## bare TiO2(110) (rutile), reaction MeOH → OMe* + H* (dissociative adsorption), 1.15 nm² supercell
transition-state theory on ωB97M-V//r²SCAN+rVV10 results
remark: r2SCAN+rVV10 missed its lab check on barriers; sensitive to the slab's thickness
log10 of the rate constant in s⁻¹ from the adsorbed state at 100 °C: 10.3
log10 of the rate constant in s⁻¹ from the adsorbed state at 200 °C: 10.8
log10 of the rate constant in s⁻¹ from the adsorbed state at 300 °C: 11.1
log10 of the rate constant in s⁻¹ from the adsorbed state at 400 °C: 11.3

## ferroelectric orthorhombic hafnium(IV) oxide, Mg substituting for Hf (MgHf), M_tot = 1 μ_B at q = -1, M_tot = 0 μ_B at q = -2
DFT-HSE06 results
remark: one charge is never the lowest (negative U); from an extrapolated curve; such barriers missed their lab check, and real ones can be far lower
classical barrier for hole capture at charge state -2 (configuration-coordinate diagram): 0.00 eV
nonradiative hole capture barrier in the Marcus approximation, charge state -2 before capture: 0.01 eV